Calculated properties

monoclinic hafnia, Sn–N complex (Sn_Hf–N_O), charge 0, spin 1/2, on the O site with 3 Hf at a mean 2.08 Å, about C1 symmetry, nucleus: Sn with 5 O at 2.03 to 2.15 Å and 1 N at 2.06 Å, part of the defect, 2.06 Å from the atom with the most spin; r2SCAN on HSE06 geometries (remark: this charge is never the stable one; the isotropic part lacks core polarization); isotropic ¹¹⁹Sn hyperfine coupling a: 516 MHz; axial ¹¹⁹Sn hyperfine coupling b (A∥ = a + 2b): 10.9 MHz
cassiterite (tin dioxide), substitutional Pt on the Sn site (Pt_Sn), charge +1, spin 1/2, about D2h symmetry, nucleus: Sn with 6 O at 2.06 to 2.07 Å, 4.77 Å from the atom with the most spin, mean of 4 alike; r2SCAN on HSE06 geometries (remark: the isotropic part lacks core polarization); isotropic ¹¹⁹Sn hyperfine coupling a: 4.13 MHz; axial ¹¹⁹Sn hyperfine coupling b (A∥ = a + 2b): -0.34 MHz